Computed values

DFT-LDA predicts that NiGaSnSiO6 (space group No. 146) (remark: doubtful: it includes the strain energy of another functional's geometry) has a formation energy per atom of -1.8 eV/atom.